Calculated properties

compound  space group  functional  result
cesium zirconium telluride (Cs2ZrTe3)  P21/c  r²SCAN  cell volume per atom 42.9 Å^3/atom
MAX-phase Ti2GeC  -  r²SCAN  enthalpy of formation -0.89 eV/atom